First-principles data

r2SCAN run on orthorhombic Sc3Pt2Si3 in Cmcm, no. 63 finished: average Bader volume of Sc = 11.0 Å3, average Bader volume of Pt = 25.1 Å3, average Bader volume of Si = 17.8 Å3
r2SCAN run on hexagonal YFe6Sn6 in P6/mmm, no. 191 finished: average Bader volume of Y = 15.4 Å3, average Bader volume of Fe = 13.7 Å3, average Bader volume of Sn = 21.7 Å3